- Ca5CuO6 (C2/m): r2SCAN+U E_f -2.81 eV/atom
- ordered InSb0.5As0.5 (P-4m2): r2SCAN+rVV10 E_f -0.26 eV/atom